First-principles data

RhOs<sub>2</sub>Pa<sub>3</sub>P<sub>3</sub> (I4<sub>1</sub>md, #109) | r²SCAN | net magnetic moment 0.00 μB/atom